Within r2SCAN+rVV10//rev-vdW-DF2, CuCl adsorbed on Al-terminated θ-CuAl2(001) precovered with 2.7 Al per nm² (1.46 nm² cell) (remark: the same calculation in rev-vdW-DF2 missed its lab check on clean surfaces; the surface itself rearranges; an adsorbed state may be short-lived) is found to have an adsorbate binding energy (negative = attractive) of -4.43 eV.
Within RPBE-D3//r2SCAN+rVV10, Pt(MeCp)Me3 adsorbed on fluorinated monoclinic HfO2(-111), with 18.3 F per nm² (coverage 0.76 per nm², intact) (remark: not checked against measurements; the surface is metastable, as it has a lower form; a bond of the surface opens) is found to have an electronic adsorption energy ΔE$_{ads}$, exothermic negative of -0.62 eV.
iPrOH adsorbed on bare RuO2(110) (coverage 0.85 per nm², intact) was studied in r2SCAN+rVV10 (remark: this method missed its lab check; the slab's magnetism is unchecked; the slab's magnetism is probably much exaggerated), where its electronic adsorption energy ΔE$_{ads}$, exothermic negative equals -1.90 eV.
Within rev-vdW-DF2//r2SCAN+rVV10, benzene adsorbed on amorphous Al2O3 with 7.2 OH per nm² (coverage 0.90 per nm², intact) (remark: not checked against measurements; one small patch, and a learned potential made the glass; the surface is metastable, as it has a lower form) is found to have an electronic adsorption energy ΔE$_{ads}$, exothermic negative of -0.61 eV.
Within RPBE-D3//r2SCAN+rVV10, GaMe3 adsorbed on bare wurtzite ZnO(10-10) (coverage 0.75 per nm², intact) (remark: not checked against measurements; partly dissociated, with a bond stretched by over 18%) is found to have an electronic adsorption energy ΔE$_{ads}$, exothermic negative of -1.64 eV.
SiCl$_3$N(CH$_3$)$_2$ adsorbed on the (010) surface of ScSi with mixed Sc/Si termination (lattice parameters c < a < b) was studied in rev-vdW-DF2 (remark: this method missed its lab check; some starts fell apart, so it may be short-lived), where its adsorbate binding energy (negative = attractive) equals -0.98 eV and its formation energy with gas-phase CH$_4$, NH$_3$, SiH$_4$, HCl and H$_2$ molecules as reference equals -2.07 eV.
Within ωB97M-V//r2SCAN+rVV10, SiMe3(NHSiMe3) adsorbed on β-Si3N4(0001) with 6.0 F and 6.0 NH per nm² (coverage 0.67 per nm², intact) (remark: not checked against measurements) is found to have an electronic adsorption energy ΔE$_{ads}$, exothermic negative of -0.63 eV.
Within r2SCAN+rVV10//rev-vdW-DF2, CH3NH2 adsorbed on Si-terminated tetragonal MoSi2(112) (remark: the same calculation in rev-vdW-DF2 missed its lab check) is found to have an adsorbate binding energy (negative = attractive) of -1.41 eV and an E$_f$ [CH$_4$(g)/NH$_3$(g)/H$_2$(g) reference] of -0.26 eV.